Calculated properties

[DFT-r2SCAN] AlRh9V2 [P4/mmm]: L* (CIELAB colour) = 90, a* value = -1, yellowness (b*) = 2, C* (CIELAB color) = 2